Calculated properties

r2SCAN predicts that glide on (111) with slip vector 1/2[1$\bar{1}$0] in AlN (F$\bar{4}$3m, no. 216) (slip between the widely spaced atomic planes (shuffle)) has a slip vector magnitude of 3.090 Å.
r2SCAN predicts that glide on (01$\bar{1}$0) with slip vector 1/3[2$\bar{1}$$\bar{1}$0] in Ti$_2$AlC (P6$_3$/mmc, no. 194) (interplanar spacing 0.88 Å at the slip plane) has a slip vector magnitude of 3.055 Å.
r2SCAN gives glide on (112) with slip vector 1/2[11$\bar{1}$] in Ta (Im$\bar{3}$m, no. 229) a slip vector magnitude of 2.862 Å.
r2SCAN gives glide on (111) with slip vector 1/2[1$\bar{1}$0] in Cu$_3$Pd (Pm$\bar{3}$m, no. 221) (interplanar spacing 2.12 Å at the slip plane) a slip vector magnitude of 2.597 Å.
r2SCAN predicts that slip by 1/6[11-2] on (111) in InAs (F-43m) (in the glide set) has a slip vector magnitude of 2.494 Å.
r2SCAN gives [001](100) slip in NiGa (Pm$\bar{3}$m, no. 221) a slip vector magnitude of 2.878 Å.
r2SCAN predicts that slip by 1/6[11-2] on (111) in ZnS (F-43m) (in the glide set) has a slip vector magnitude of 2.201 Å.
r2SCAN predicts that slip by 1/3[1-100] on (0001) in Ru (P63/mmc) (under 2% tensile biaxial strain in the plane) has a slip vector magnitude of 1.592 Å.